Calculated properties

C on Ga's site with added H near the interface of Si3N4 on the polar faces of GaN (3.7 Å into the GaN from interface 1, the Ga face, (0001), of GaN against Si3N4) was studied in HSE (remark: one site in one model; not checked against measurements), where its binding energy of H (positive for bound) referenced to the H interstitial 4.9 Å deep in GaN, EF at the conduction-band minimum of GaN equals 3.31 eV.
An O atom (neighbours Ga at 1.80 Å (which has 4 O), In at 2.08 Å (5 O), In at 2.12 Å (6 O); 4.0 Å from the defect) at an O vacancy holding two H (charge 0; as two H on metals; the missing O was bonded to 1 In and 2 Ga; nearest metals In at 1.9 Å, Ga at 2.0 Å, Ga at 2.5 Å, Ga at 3.2 Å and Ga at 3.6 Å) in amorphous In-Ga-Zn oxide (In:Ga:Zn = 2:3:1) was studied in LAK on r2SCAN geometries (remark: such values missed their lab check; a learned potential made the glass; includes a lasting rearrangement of the glass), where its nuclear quadrupole coupling constant C_Q of ¹⁷O equals 4.16 MHz and its electric field gradient asymmetry parameter equals 0.28.
Within r2SCAN+rVV10, a surface O atom (bonded to 3 Hf, and to Zn of the adsorbate; 1.4 Å below the adsorbate-free surface's top heavy atom) beside intact adsorbed ZnMe2 on surface-hydroxylated m-HfO₂(-111) (2.3 OH_t and 2.3 OH_br per nm²) (at a coverage of 0.76/nm²) is found to have a smallest bonded O–Hf distance of 2.14 Å, a longest O–Hf bond length of 2.22 Å and a d(O–Zn_ads) of 2.12 Å.
Within r2SCAN+rVV10//rev-vdW-DF2, the reaction Ru(PhEt)(chd)* → Ru(cyclo[C(CH2CH2)CHCHCHCHCH])(chd)* + H* on Ru(10-15) precovered with 5.9 O per nm² (1.69 nm² cell, PhEt: ethylbenzene, chd: 1,3-cyclohexadiene) (remark: the same calculation in rev-vdW-DF2 missed its lab check on clean surfaces' barriers; the layer rearranges into a higher form than its reference, and a lower one may exist; the search may have missed a lower arrangement of the layer; the clean surface was searched harder than the layer) is found to have a change in transition-state energy from the clean surface, with both energies relative to the gas of 2.55 eV.
Within ωB97M-V//ωB97X-D3(BJ), the gas-phase dissociative ionization e⁻ + Cr(C6H6)(CO)2 → Cr(CO)2 + C6H6⁺ + 2 e⁻ (remark: not checked against measurements; a ground state's spin is unsure; spin-contaminated) is found to have a thermochemical onset at 0 K of 11.16 eV.
Within r²SCAN, O interstitial defect in the vicinity of the orthorhombic Hf₀.₅Zr₀.₅O₂(100)/a-Al₂O₃ interface (d = 4.4 Å from interface 1 into a-Al₂O₃, bonding: 3 Al (q = 0), 3 Al (q = -2)) (remark: one site in one model; the defect moves or rebonds away from this site; not converged with the cell's size; a charge may be bound only by the small cell; its depth differs with its charge; the same calculation in HSE06 missed its lab check) is found to have an effective U for charge state -1 of -0.44 eV.
Within optB88-vdW//rev-vdW-DF2, cyclo[C(CH₂CH)CHCHCHCH]* + O* → cyclo[C(CH₂C)CHCHCHCH]* + OH* on Ir(100) (remark: the same calculation in rev-vdW-DF2 missed its lab check; a lower minimum lies just before the saddle) is found to have a transition-state energy relative to the separately adsorbed reactants of 0.51 eV.
A S–vacancy defect pair (SN–VN) in wurtzite GaN [P6₃mc] (charge +1, spin 1/2, about C1 symmetry, nucleus: Ga with 3 N at 1.93 to 1.95 Å, with the most spin) was studied in r2SCAN on HSE06 geometries (remark: the isotropic part lacks core polarization; in a test radical the isotropic part was over 25% off the all-electron value), where its gallium-69 contact hyperfine constant equals 662 MHz and its anisotropic part (A∥ − a_iso)/2 of the ⁶⁹Ga hyperfine interaction equals 35.5 MHz.